First-principles data

## SrGeF6 (P312)
SevenNet-l3i5+D3(BJ) (machine-learned potential) results
volume: 15.6 Å³/atom